Simulation summary

[HISS] missing O atom near the interface of amorphous Al2O3 with amorphous InGaZnO4, d = 5.1 Å from interface 1 into a-Al2O3, local coordination 4 × Al (remark: one site in one model; shallow levels aren't counted; a nearby site is lower; a lower state of another sort isn't counted; a lower structure may be missing): q for E_VBM ≤ EF ≤ E_CBM in a-InGaZnO4 = 2 e
[r²SCAN] O vacancy in the vicinity of the a-InGaZnO4/a-SiO2 interface (model no. 2), mixed In/Si coordination (1 In, 1 Si), 1.8 Å inside a-SiO2 from interface 2 (remark: one site in one model; shallow levels aren't counted): q for E_VBM ≤ EF ≤ E_CBM in a-InGaZnO4 = 2 e
[r²SCAN] missing O atom near the interface of amorphous HfO2 with amorphous InGaZnO4, site in the amorphous InGaZnO4 film, 2.7 Å off interface 1, bonds to 1 gallium, 1 indium and 1 zinc (remark: one site in one model; shallow levels aren't counted; a lower structure may be missing): q for E_VBM ≤ EF ≤ E_CBM in a-InGaZnO4 = 2 e